[HSE] AlN, Os replacing Al (OsAl), charge +3, spin 1, about C3v symmetry, nucleus: Al with 4 N at 1.86 to 2.01 Å, 3.23 Å from the atom with the most spin, mean of 3 alike: aluminum-27 nuclear quadrupole coupling eQV_zz/h = 11.6 MHz, nuclear quadrupole coupling asymmetry η = 0.06, net spin within the atom's Voronoi cell = 0.012 electrons, spin-up minus spin-down s occupation in the atom's PAW sphere = 0.001 electrons, atomic p spin population ρp (PAW sphere) = 0.006 electrons, d-orbital spin population in the atom's PAW sphere = 0.003 electrons
[PBEsol on HSE06 geometries] theta-Al2O3 (C2/m), Mg on Al's site next to N on O's site, charge +1, spin 1/2, on the O site with 3 Al at a mean 1.83 Å and the Al site with 6 O at a mean 1.93 Å, about C1 symmetry, nucleus: Al with 3 O at 1.72 to 1.76 Å and 1 N at 1.91 Å, 1.91 Å from the atom with the most spin: aluminum-27 nuclear quadrupole coupling eQV_zz/h = 8.58 MHz, net spin within the atom's Voronoi cell = 0.005 electrons